Simulation summary

YVSn (P4/nmm); r²SCAN+SOC; MAE density: 0.61 MJ/m³; magnetocrystalline anisotropy energy: 0.27 meV per magnetic atom